First-principles data

* interstitial carbon near the 4H-SiC(112̄0)/SiO₂ interface, 0.8 Å into the amorphous SiO2 from interface 1, bonded to 1 C + 1 O at charge +2, bonded to 1 C + 1 O + 1 Si at charge 0: TASK (remark: one site in one model; a metastable level in HSE06; the same calculation in HSE06 missed its lab check) ε(+2/+1) − E_VBM, 4H-SiC 1.81 eV, ε(+1/0) − E_VBM, 4H-SiC 0.37 eV
* V_O centre in the near-interface region of the Al₂O₃/4H-SiC(0001) system, a-Al₂O₃/4H-SiC(0001) Si-face, interface 1, 5.4 Å into the a-Al₂O₃, site bonded to 3 Al: r²SCAN (remark: one site in one model; one charge is only metastable; includes a wider rearrangement of the stack; a lower structure may be missing; the same calculation in HSE06 missed its lab check) ε(+2/0) − E_VBM, 4H-SiC -0.23 eV